First-principles data

[DFT-PBEsol] Hf3SnS8 in P2: ΔHf = -1.19 eV per atom
[PET-OMat-S (machine-learned potential)] In2Al3As3P2 in Imm2: ΔHf = -0.39 eV per atom